DFT results

Task: estimate the r2SCAN+rVV10 result for tetragonal Bi2Pt2Sr [No. 129].
Answer: interband imaginary permittivity ε″ at 3 eV 10 and interband imaginary permittivity ε″ at 5 eV 8.3

Q: What does r²SCAN give for Sc2W2Si2C [C2/m]?
A: The interband imaginary permittivity ε″ at 3 eV is 15 and the interband imaginary permittivity ε″ at 5 eV is 9.2.

Task: estimate the r²SCAN result for tetragonal GaPd4Sc5 [No. 123].
Answer: interband imaginary permittivity ε″ at 3 eV 6.1 and interband imaginary permittivity ε″ at 5 eV 13

Task: estimate the r²SCAN result for trigonal V2ScBaO8 [No. 164].
Answer: interband imaginary permittivity ε″ at 3 eV 0.22 and interband imaginary permittivity ε″ at 5 eV 3.1

Task: estimate the r²SCAN result for monoclinic ZnCuRh2 [No. 8].
Answer: interband imaginary permittivity ε″ at 3 eV 15 and interband imaginary permittivity ε″ at 5 eV 6.1

Q: What does r²SCAN give for rhombohedral ZrEuAs2 [No. 166]?
A: The interband imaginary permittivity ε″ at 3 eV is 7.9 and the interband imaginary permittivity ε″ at 5 eV is 10.

Q: What does r²SCAN give for Pd4PtBi2 [C2/m]?
A: The interband imaginary permittivity ε″ at 0.5 eV is 83, the interband imaginary permittivity ε″ at 0.75 eV is 63, the interband imaginary permittivity ε″ at 1 eV is 44, the interband imaginary permittivity ε″ at 1.25 eV is 31, the interband imaginary permittivity ε″ at 1.5 eV is 24 and the interband imaginary permittivity ε″ at 2 eV is 20.

Task: estimate the r²SCAN result for orthorhombic YPTe [No. 62].
Answer: interband imaginary permittivity ε″ at 0.5 eV 11, interband imaginary permittivity ε″ at 0.75 eV 6.4, interband imaginary permittivity ε″ at 1 eV 4.3, interband imaginary permittivity ε″ at 1.25 eV 6.0, interband imaginary permittivity ε″ at 1.5 eV 5.9 and interband imaginary permittivity ε″ at 2 eV 10